SbI₃Br₂Cl₆ in P-1, no. 2 was studied in diffusion Monte Carlo on cohesion (with LDA's fixed nodes, against r2SCAN+rVV10), where its change in cohesive energy on going from DFT to diffusion QMC equals -0.09 eV/atom.